At the transition-state theory on optB88-vdW//r2SCAN+rVV10 level, the reaction SiC4H11* → C4H9* + SiH* + H* at a full inhibitor layer of butylsilane (bound by SiH3(nBu) → SiC4H11* + ½ H2; 6.1 per nm²) on bare Cu(111) slab (1.48 nm² surface unit cell) (remark: r2SCAN+rVV10 missed its lab check on layers' densities and losses; a higher saddle may lie on the way; a surface atom is also pulled from its site; with estimated vibrations) shows a forward Arrhenius activation energy at 250 °C of 2.05 eV, a base-10 logarithm of the forward rate constant in s⁻¹ at 250 °C of -6.8 and a log10(r_fwd / s⁻¹) per site at 250 °C, reverse reaction neglected of -6.8.

At the transition-state theory on HSE06-D3(BJ)//r2SCAN+rVV10 level, the reaction C7H18NO3Si* + H* → C7H19NO3Si at a full inhibitor layer of (3-aminopropyl)triethoxysilane (bound by APTES + H* → SiC7H18NO2* + C2H6O; 1.7 per nm²) on OH-terminated amorphous HfO2 (6.7 OH nm⁻²) (1.19 nm² surface unit cell) (remark: r2SCAN+rVV10 missed its lab check on layers' densities and losses; one patch of a glass that a learned potential made; the reference surface relaxed to a lower form) shows a forward Arrhenius activation energy at 250 °C of 1.22 eV, a base-10 logarithm of the forward rate constant in s⁻¹ at 250 °C of 1.5, a lg(k_rev/s⁻¹), T = 250 °C of 12.5, an Ea for desorption of the gaseous product (Arrhenius, 250 °C) of 2.86 eV and a common logarithm of k_des in s⁻¹ for the volatile product at 250 °C of -5.1.

According to transition-state theory on r2SCAN+rVV10, the reaction C2H5O* → C2H5* + O* at a full inhibitor layer of ethanol (bound by EtOH → C2H5O* + ½ H2; 6.7 per nm²) on bare TiN(100) surface (1.78 nm² surface unit cell) (remark: this method missed its lab check on layers' densities and losses; with estimated vibrations) has a forward Arrhenius activation energy at 250 °C of 1.92 eV, a log10 of the forward pre-exponential factor (in s⁻¹) at 250 °C of 13.8, a base-10 logarithm of the forward rate constant in s⁻¹ at 250 °C of -4.7 and a log10(r_fwd / s⁻¹) per site at 250 °C, reverse reaction neglected of -4.7.